Formula & Symmetry & Case & Theory & Remark & Result \\
\hline
bare ruthenium (0001) substrate & - & band of the bend of CH bonded to two C and Co (mixed with the skeletal bend at CH bonded to two C and Co; the 6th highest in wavenumber of 6 such; 5 modes per cell) at the reacting site after the step CoCp(CO)2 → Co(C5H5)(CO)* + CO*, 1.0 nm² cell & r²SCAN+rVV10 & the product may have lower forms & assigned motion's contribution to the vibrational band 79 % \\
aqueous cleavage of the Al-O bond of [Al(OH)3-OSi(OH)3]⁻ (a cluster model of a silicate of Al) by water & - & 3 further explicit waters, in pure water, hydrolysis & ωB97M-V/C-PCM//B3LYP-D4 & this method missed its lab check; the metal has fewer neighbors than in many solids, so may react far more easily than its film; the metal may hold too few waters; ωB97M-V's barriers on metals are below measured ones; forms with a further bridge, which can be much lower, were left out & Gibbs free energy barrier at 25 °C (largest rise from the reactants or any preceding minimum) 56.7 kJ/mol; log10 of the Eyring rate constant per bond (s⁻¹) in pure water at 25 °C 2.9 \\
gas-phase reaction CoCp(cod) → Co(cod) + Cp & - & cod: 1,5-cyclooctadiene & a collision-limit estimate on CCSD(T)//PBE0-D3(BJ) & not checked against measurements; the program warned about an electronic state & upper bound on log10(k∞/s⁻¹) at 200 °C -27.1; upper bound on log10(k∞/s⁻¹) at 300 °C -18.8; upper bound on log10(k∞/s⁻¹) at 400 °C -12.9 \\
polar orthorhombic hafnia & No. 29 & hafnium-site silicon paired with hafnium-site zirconium (Si$_{Hf}$–Zr$_{Hf}$), charge -1, spin 1/2, about C1 symmetry, nucleus: O with 1 Zr at 2.08 Å and 2 Hf at 2.08 to 2.19 Å, 2.56 Å from the atom with the most spin & DD-PBE0 on HSE06 geometries & the electron may be partly the host's own & isotropic ¹⁷O hyperfine constant A$_{iso}$ -24.8 MHz; A$_{dip}$(¹⁷O) (A∥ = A$_{iso}$ + 2A_dip) -3.43 MHz; nuclear quadrupole coupling constant of ¹⁷O 1.44 MHz; N↑ − N↓ in the atom's Voronoi cell 0.035 electrons \\
single Zn adatom on clean RuO$_{2}$(110) & - & unreacted with the surface & PBEsol & the same calculation in r2SCAN+rVV10 missed its lab check; the slab's magnetism may be an artefact & binding energy relative to the free atom (positive = bound) 1.20 eV \\
the reaction SiI2N(C(CH3)(NCH3))(CH3)* → Me-amd* + SiI2* on Ni/Si-terminated NiSi(010) (axes b < a < c) & - & Me-amd: N,N'-dimethylacetamidinate & harmonic transition-state theory on r²SCAN+rVV10//rev-vdW-DF2 & the same calculation in rev-vdW-DF2 missed its lab check on barriers & log10 of the forward rate coefficient in s⁻¹ at 200 °C 0.8; log10 of the forward rate coefficient in s⁻¹ at 300 °C 3.0; log10 of the forward rate coefficient in s⁻¹ at 400 °C 4.6; log10 of the reverse rate coefficient in s⁻¹ per surface site at 300 °C, for unit coverages of the reacting species -6.2 \\
argutite (germania) & - & germanium-site gallium paired with a missing oxygen atom (Ga$_{Ge}$–V$_{O}$), charge 0, spin 1/2, about Cs symmetry, nucleus: Ge with 5 O at 1.86 to 1.93 Å, with the most spin & HSE06 & this charge is never the stable one & ⁷³Ge quadrupolar coupling constant -18.8 MHz; electric field gradient asymmetry parameter 0.80; N↑ − N↓ in the atom's Voronoi cell 0.376 electrons; s-projected spin magnetization within the atom's PAW sphere 0.122 electrons; p-orbital spin population in the atom's PAW sphere 0.092 electrons; d-orbital spin population in the atom's PAW sphere 0.018 electrons \\
C(ads) on Ir(111) predosed with O to 5.8 atoms per nm² & - & 1.03 nm² cell & rev-vdW-DF2 & - & smallest bond length between C of the adsorbate and Ir of the surface 1.94 angstrom \\
surface-fluorinated monoclinic HfO$_{2}$($\bar{1}$11) (F coverage: 18.3 atoms/nm²) & - & reaction Hf* + 4 F* + NMe3(g) → Hf vacancy + HfF4(NMe3)(g) at a top Hf atom (originally bonded to 6 F; already out on the surface, 6.3 Å from its lattice site), in a rebuilt form of the surface, 1.31 nm² cell & RPBE//r²SCAN+rVV10 & not checked against measurements; the surface has many rebuilt forms, and lower ones may exist; the surface is metastable, as it has a lower form & overall energy of reaction per atom etched 0.28 eV \\
initially unpassivated 4H-SiC(11$\bar{2}$0) with 14.9 nm⁻² adsorbed H & - & removal of one surface atom as CH4(g), 1.07 nm² cell & r²SCAN+rVV10 & not checked against measurements; an upper bound & minimum removal energy over the sites sampled, any ligands coming from the surface 5.06 eV \\
CuInP$_{2}$S$_{6}$-type monolayer of AgGaP$_{2}$S$_{6}$ & - & relaxed from a polar start & r²SCAN+rVV10 & this method missed its lab check; it has no polar well & mobile cation height relative to the layer center, up positive -0.002 angstrom \\
Aurivillius-phase SrBi2Ta2O9 & Cmc21 & Pt on Sr's site & DD-RSH-CAM & spin-orbit coupling matters here, and is left out; less sure for a partly filled d or f shell & charge-state transition level (+2/0) referenced to the VBM 1.46 eV; charge-state transition level (+2/0) under the CBM 2.97 eV; charge-state transition level (0/-2) referenced to the VBM 3.59 eV; charge-state transition level (0/-2) under the CBM 0.85 eV \\
ZB gallium(III) arsenide & - & gallium-site sodium (Na$_{Ga}$), charge -2 & r²SCAN + T-matrix & not checked against measurements; the defect's scattering is probably a little low; a charged defect's resonance can depend on the cell's size & frequency of the lowest phonon-scattering resonance, sharp or broad, determined from scattering phase shifts 1.5 THz \\
Ti2N & P42/mnm & Sc migration by the vacancy mechanism, on Ti's site, paired with a vacancy of Ti & r²SCAN & - & μ(Sc) at the transition state 0 Bohr magnetons; transition-state relaxation volume 2.5 Å3; minimum Sc-N distance at the transition state 2.10 angstrom \\
decomposition of surface-bound MoO$_{2}$F$_{2}$ to surface-bound MoOF$_{2}$ and O on Mo(110) with 10.7 coadsorbed F atoms per nm² & - & 1.12 nm² cell & RPBE//rev-vdW-DF2 & the layer rearranges into a higher form than its reference, and a lower one may exist; the layer has a lower arrangement that the search missed; only an estimate, as no saddle converged & activation barrier relative to the adsorbed reactant 0.12 eV \\
single layer of WS$_{2}$ & - & one impact of a neutral 25 eV Ar atom, incident along the normal, on a line that passes 1.08 Å from S at the top and 1.12 Å from W 1.6 Å below the top, slab at 0 K & r²SCAN molecular dynamics & one trajectory, not a mean & max. Ar depth relative to the highest host atom (positive below, negative above) -0.21 angstrom; minimum projectile–S separation during the impact 1.76 angstrom; minimum projectile–W separation during the impact 2.21 angstrom; energy of the most energetic S recoil in the target 4.49 eV; energy of the most energetic W recoil in the target 3.40 eV \\
MgZnO$_{2}$ (Pmc2₁) with 3.12% Nb on the Mg site, 6.6×10²⁰ Nb atoms/cm³ & - & ordered alloy, periodic array of neutral dopants, at the undoped r2SCAN lattice, no spin-orbit coupling & LAK on r²SCAN geometries & not checked against measurements; one dopant per cell can't show mixed charge states & number of conduction electrons per impurity atom 1 \\
Pd2Si & P-62m & Sc on Si's site, the lowest of the inequivalent sites, rich limits set by the pure elements or spontaneous vacancies, ignoring other compounds & r²SCAN & not checked against measurements & dissolution energy of Sc from bulk Sc (Pd-rich) -2.43 eV; dissolution energy of Sc from bulk Sc (Si-rich) -0.35 eV \\
diamond cubic silicon & - & substitutional zinc impurity paired with the nickel interstitial (Zn$_{Si}$–Ni$_{i}$), charge -1, spin 1/2, about Cs symmetry, nucleus: Si with 1 Ni at 2.30 Å and 4 Si at 2.35 to 2.45 Å, 2.3 Å from the atom with the most spin & DD-PBE0 on HSE06 geometries & - & N↑ − N↓ in the atom's Voronoi cell 0.057 electrons \\
layer of (001)-oriented m-HfO$_{2}$ with an amorphous SiO$_{2}$ underlayer & - & O vacancy (charge +1; spin moment 1 μB; 5.9 Å into the monoclinic HfO2 from the interface; nearest its centre are Hf at 2.1 Å, Hf at 2.2 Å and Hf at 2.2 Å) in a stack & PBEsol on HSE06 geometries & atoms' shifts narrowly missed their lab check; one small model of the interface & defect-induced initial-state O 1s binding-energy shift for one atom 2.7 Å from the defect center (higher-valued of 2 site types at that distance) 0.33 eV; change in initial-state O 1s binding energy caused by the defect at one atom 2.8 Å from its centre 0.28 eV; defect-induced O 1s BE shift without final-state effects (mean of 3 atoms 2.9 Å from the defect center) 0.23 eV; change in initial-state O 1s binding energy caused by the defect at one atom 3.0 Å from its centre 0.21 eV; change in initial-state O 1s binding energy caused by the defect at one atom 3.4 Å from its centre 0.18 eV; change in initial-state Hf 4f binding energy caused by the defect at one atom 3.6 Å from its centre 0.15 eV \\
interfacial Ni in the Mo(110)/two-layer graphene coincidence supercell & - & one solute atom per 1.12 nm², matched at 16:22 surface cells, rotated by 6.2°, graphene strained by -0.1% and -2.6% & RPBE+D4 & the same calculation in r2SCAN missed its lab check; an idealized interface, with no sites tried inside the graphene; its dispersion energy is unsure; its electronic state is unsure & change in ideal work of separation per segregant atom, Rice-Wang thermodynamic model, segregant on the Mo fracture surface (negative if embrittling) 0.06 eV \\
amorphous oxide of In and Zn in the atomic ratio 2:1 & - & O atom (bonded to 4 In; 3.00 Å from the defect) at interstitial H (charge -1; as a hydroxyl; nearest metals In at 2.6 Å, In at 2.8 Å, In at 2.8 Å, In at 2.8 Å and In at 3.2 Å) & HSE06 on r²SCAN geometries & such values missed their lab check; a learned potential made the glass; it may ionize in a larger cell; metals trap two of the electrons, and in HSE06 such forms are almost never as stable as charge +1; includes a lasting rearrangement of the glass & ¹⁷O NMR quadrupolar coupling parameter C_Q 1.96 MHz \\
amorphous In-Ga-Zn oxide (In:Ga:Zn = 1:2:1) & - & Ga atom (neighbours O at 1.86, 1.87 and 1.90 Å; H at 1.57 Å; nearest metal Zn at 2.99 Å; 1.57 Å from the defect) at an O vacancy holding two H (charge +2; as one H on metal and a hydroxyl; the missing O was bonded to 2 Ga and 1 Zn; nearest metals Ga at 1.6 Å, Zn at 2.7 Å, Ga at 2.8 Å, Ga at 2.8 Å and Ga at 3.1 Å) & HSE06 on r²SCAN geometries & such values missed their lab check; a learned potential made the glass & ⁷¹Ga NMR quadrupolar coupling parameter C_Q 28.5 MHz; quadrupolar asymmetry parameter η$_{Q}$ 0.75 \\
Mg- and Ta-codoped o-Hf$_{0.5}$Zr$_{0.5}$O$_{2}$ (Pca2₁), Mg at 3.12% and Ta at 6.25% of the cation sublattice & - & stress-free, one quasi-random Zr15Hf14Ta2MgO64 cell, single domain, axis 1 the long one and 3 along the polarization as counted from fluorite & PBEsol & not checked against measurements & stiffness matrix element C44 84 GPa; stiffness matrix element C55 85 GPa; stiffness matrix element C66 122 GPa \\